Simulation summary

ErBi2O4I (space group P4/mmm), at 300 K by r2SCAN → phonon frequency at which cumulative κ_lat reaches 50% of the total 64 cm-1, phonon frequency at which cumulative κ_lat reaches 90% of the total 287 cm-1
La2Pd2AsPO2 (space group P4mm), at 600 K by r2SCAN → phonon frequency at which cumulative κ_lat reaches 50% of the total 58 cm-1, phonon frequency at which cumulative κ_lat reaches 90% of the total 345 cm-1
NiTi₂O₂(PO₄)₂ (space group P2₁/c, No. 14), at T = 600 K by r2SCAN+U → phonon frequency at which cumulative κ_lat reaches 50% of the total 76 cm-1, phonon frequency at which cumulative κ_lat reaches 90% of the total 331 cm-1
Cs2CoSiO4 (space group Cmc21), at 300 K by r2SCAN+U → phonon frequency at which cumulative κ_lat reaches 50% of the total 34 cm-1, phonon frequency at which cumulative κ_lat reaches 90% of the total 206 cm-1
Ti₂FeNiSb₂ (space group R3m, No. 160), at T = 600 K by r2SCAN → phonon frequency at which cumulative κ_lat reaches 50% of the total 75 cm-1, phonon frequency at which cumulative κ_lat reaches 90% of the total 140 cm-1
CuIn₄AlSe₈ (space group P4̄2m, No. 111), at T = 300 K by r2SCAN+rVV10 → phonon frequency at which cumulative κ_lat reaches 50% of the total 28 cm-1, phonon frequency at which cumulative κ_lat reaches 90% of the total 61 cm-1
Mg₂Al₂S₅ (space group P3̄m1, No. 164), at T = 300 K by r2SCAN+rVV10 → phonon frequency at which cumulative κ_lat reaches 50% of the total 94 cm-1, phonon frequency at which cumulative κ_lat reaches 90% of the total 187 cm-1
Sr2V2O7 (space group P-1), at 300 K by r2SCAN → phonon frequency at which cumulative κ_lat reaches 50% of the total 49 cm-1, phonon frequency at which cumulative κ_lat reaches 90% of the total 197 cm-1
Ca₃VN₃ (space group Cmcm, No. 63), at T = 600 K by r2SCAN → phonon frequency at which cumulative κ_lat reaches 50% of the total 76 cm-1, phonon frequency at which cumulative κ_lat reaches 90% of the total 244 cm-1
RhSbTe (space group P2₁3, No. 198), at T = 300 K by r2SCAN → phonon frequency at which cumulative κ_lat reaches 50% of the total 66 cm-1, phonon frequency at which cumulative κ_lat reaches 90% of the total 145 cm-1
CuCo₄GaSe₈ (space group F4̄3m, No. 216), at T = 300 K by r2SCAN → phonon frequency at which cumulative κ_lat reaches 50% of the total 52 cm-1, phonon frequency at which cumulative κ_lat reaches 90% of the total 119 cm-1
ZnRuO₄ (space group P2/c, No. 13), at T = 600 K by r2SCAN → phonon frequency at which cumulative κ_lat reaches 50% of the total 79 cm-1, phonon frequency at which cumulative κ_lat reaches 90% of the total 278 cm-1
Cs₂Y₂PaSe₆ (space group C2/m, No. 12), at T = 300 K by r2SCAN+rVV10 → phonon frequency at which cumulative κ_lat reaches 50% of the total 33 cm-1, phonon frequency at which cumulative κ_lat reaches 90% of the total 116 cm-1
2H delafossite copper gallium oxide, at T = 300 K by r2SCAN → phonon frequency at which cumulative κ_lat reaches 50% of the total 64 cm-1, phonon frequency at which cumulative κ_lat reaches 90% of the total 200 cm-1
NiCr₃S₆ (space group R3̄, No. 148), at T = 300 K by r2SCAN → phonon frequency at which cumulative κ_lat reaches 50% of the total 69 cm-1, phonon frequency at which cumulative κ_lat reaches 90% of the total 138 cm-1
AlN (space group F-43m), at 300 K by r2SCAN → phonon frequency at which cumulative κ_lat reaches 50% of the total 233 cm-1, phonon frequency at which cumulative κ_lat reaches 90% of the total 402 cm-1
Mg2FeH6 (space group Fm-3m), at 300 K by r2SCAN → phonon frequency at which cumulative κ_lat reaches 50% of the total 130 cm-1, phonon frequency at which cumulative κ_lat reaches 90% of the total 285 cm-1
gadolinium thiophosphate (space group I4₁/acd, No. 142), at T = 600 K by r2SCAN → phonon frequency at which cumulative κ_lat reaches 50% of the total 29 cm-1, phonon frequency at which cumulative κ_lat reaches 90% of the total 60 cm-1
Sr₃Y₂UP₆ (space group C2/m, No. 12), at T = 600 K by r2SCAN+rVV10 → phonon frequency at which cumulative κ_lat reaches 50% of the total 57 cm-1, phonon frequency at which cumulative κ_lat reaches 90% of the total 110 cm-1
Ti2GeSi3 (space group C2221), at 300 K by r2SCAN → phonon frequency at which cumulative κ_lat reaches 50% of the total 80 cm-1, phonon frequency at which cumulative κ_lat reaches 90% of the total 223 cm-1
2H-molybdenum diselenide, at T = 600 K by r2SCAN+rVV10 → phonon frequency at which cumulative κ_lat reaches 50% of the total 61 cm-1, phonon frequency at which cumulative κ_lat reaches 90% of the total 125 cm-1
Ba₂MnScTe₅ (space group Cmc2₁, No. 36), at T = 300 K by r2SCAN+rVV10 → phonon frequency at which cumulative κ_lat reaches 50% of the total 28 cm-1, phonon frequency at which cumulative κ_lat reaches 90% of the total 79 cm-1
SnIrS (space group P21/c), at 300 K by r2SCAN → phonon frequency at which cumulative κ_lat reaches 50% of the total 50 cm-1, phonon frequency at which cumulative κ_lat reaches 90% of the total 101 cm-1
Ba3LaRhO6 (space group R-3c), at 300 K by r2SCAN → phonon frequency at which cumulative κ_lat reaches 50% of the total 56 cm-1, phonon frequency at which cumulative κ_lat reaches 90% of the total 163 cm-1
MgNiP₂O₇ (space group P1̄, No. 2), at T = 300 K by r2SCAN+U → phonon frequency at which cumulative κ_lat reaches 50% of the total 76 cm-1, phonon frequency at which cumulative κ_lat reaches 90% of the total 212 cm-1
fluorcaphite (SrCa₄(PO₄)₃F), at T = 300 K by r2SCAN → phonon frequency at which cumulative κ_lat reaches 50% of the total 60 cm-1, phonon frequency at which cumulative κ_lat reaches 90% of the total 205 cm-1
Ba₂MnZrSe₅ (space group Cmc2₁, No. 36), at T = 300 K by r2SCAN+rVV10 → phonon frequency at which cumulative κ_lat reaches 50% of the total 32 cm-1, phonon frequency at which cumulative κ_lat reaches 90% of the total 91 cm-1
cadmoindite (cadmium indium sulfide), at T = 300 K by r2SCAN → phonon frequency at which cumulative κ_lat reaches 50% of the total 30 cm-1, phonon frequency at which cumulative κ_lat reaches 90% of the total 99 cm-1
alpha-lanthanum metaborate, at T = 300 K by r2SCAN → phonon frequency at which cumulative κ_lat reaches 50% of the total 86 cm-1, phonon frequency at which cumulative κ_lat reaches 90% of the total 600 cm-1
RbGaS₂ (space group C2/c, No. 15), at T = 300 K by r2SCAN+rVV10 → phonon frequency at which cumulative κ_lat reaches 50% of the total 30 cm-1, phonon frequency at which cumulative κ_lat reaches 90% of the total 125 cm-1
Mg2Co3O8 (space group P-1), at 600 K by r2SCAN+U → phonon frequency at which cumulative κ_lat reaches 50% of the total 110 cm-1, phonon frequency at which cumulative κ_lat reaches 90% of the total 235 cm-1
manganese chromate (space group Cmcm, No. 63), at T = 300 K by r2SCAN+U → phonon frequency at which cumulative κ_lat reaches 50% of the total 76 cm-1, phonon frequency at which cumulative κ_lat reaches 90% of the total 173 cm-1